{"formula": "Rb2LuGaBr5Cl", "sg": "P1", "xc": "HSE06 hybrid DFT", "calculated band-gap energy [eV]": 4.45}
{"formula": "HfZr5N6", "sg": "No. 187", "xc": "r²SCAN+SOC", "heat of formation [eV atom⁻¹]": -1.90}
{"formula": "Zn3AsBr2Cl", "sg": "No. 6", "xc": "PET-OMAD-S (machine-learned potential)", "polycrystalline shear modulus in the Voigt-Reuss-Hill approximation [GPa]": 12.36, "Hill-averaged Young's modulus [GPa]": 31.30, "highest Γ-point phonon frequency of the simulation cell [cm^-1]": 301.8, "Zn3AsCl3–Zn3AsBr3 mixing energy (Pm endmembers as reference) [meV/atom]": -4.438, "ν_VRH": 0.267, "longitudinal sound velocity v_l (polycrystalline) [km/s]": 3.066}
{"formula": "AuAlO2", "sg": "No. 33", "xc": "DFT-LDA", "harmonic average of the effective mass of holes over crystal directions [m₀]": 1.809}
{"formula": "CsLuSTe", "sg": "No. 160", "case": "lattice fixed to that of CsLaSTe", "xc": "r2SCAN meta-GGA", "mean nearest-neighbor separation [angstrom]": 3.164, "average distance from the Lu site to its 6 nearest neighbors [angstrom]": 3.008}
{"formula": "Pb3S2BrCl", "sg": "No. 8", "xc": "r2SCAN meta-GGA", "theoretical density [g cm⁻³]": 5.795, "mean nearest-neighbor separation [angstrom]": 2.846, "cell length a [angstrom]": 13.98, "b-axis lattice constant [angstrom]": 4.217, "lattice constant c [angstrom]": 7.972, "lattice angle β of the conventional cell [°]": 102.2}
{"formula": "Mg3ZnSe2Te2", "sg": "Amm2", "xc": "r2SCAN meta-GGA", "minimum optical phonon frequency ω_min at the Γ point (imaginary modes negative) [cm^-1]": 43.38}
{"formula": "ordered Sr0.5Ca0.5LiSn", "sg": "No. 164", "xc": "DFT (PBEsol)", "near-Fermi-level density of states (DOS, window half-width ≈ 0.2 eV) [states/eV per atom]": 0.548, "polycrystalline shear modulus in the Voigt-Reuss-Hill approximation [GPa]": 23.46, "Hill-averaged Young's modulus [GPa]": 56.74, "ν_VRH": 0.209, "longitudinal sound velocity v_l (polycrystalline) [km/s]": 3.984, "aggregate shear-wave velocity V_S [km/s]": 2.416}